Calculated properties

Crystal & Symmetry & Method & Effective valence band density of states (300 K) [per cm³] & Separation of the two highest valence bands in the VBM spin channel [eV] & Energy separation between the spin-up and spin-down valence-band maxima [eV] \\
\hline
C$_6$H$_{18}$Mn$_2$O$_{16}$ & P$\bar{1}$, triclinic & r²SCAN+U+rVV10 & 5.1e+20 & 0.01 & 1.48 \\